A surface Hf atom (bonded to 6 O, and to Cl of the adsorbate; 0.8 Å below the adsorbate-free surface's top heavy atom; one of 4 alike) beside reacted NbCl5 (split into Cl4Nb (on Hf and O) and Cl (on Hf)) on clean monoclinic HfO2(-111) slab (surface coverage 0.76 nm⁻²) was studied in r2SCAN ΔSCF on r2SCAN+rVV10 geometries (remark: its lab check passed, but had no case like this; other products may be lower; less sure for a transition metal in a compound), where its Hf 4f7/2 relative binding energy (substrate line set to zero) equals 0.04 eV, its initial-state contribution to the Hf 4f7/2 core-level shift relative to the substrate peak equals 0.02 eV and its final-state term of ΔE_B(Hf 4f7/2) relative to the substrate peak equals 0.02 eV.
Within HSE06 ΔSCF on r2SCAN+rVV10 geometries, a Hf atom (bonded to H and 4 Cl) of intact adsorbed HfCl4 on β-Si3N4(0001) with 6.0 Si-H and 6.0 NH per nm² (coverage 0.67 per nm²) (remark: not checked against measurements; less sure, as electrons probably drifted into a level that the hole pulls down; less sure for a transition metal in a compound) is found to have an E_B(Hf 4f7/2) − E_B(Hf 4f7/2 of Hf bonded to 4 Cl in gas-phase HfCl4) of -1.58 eV.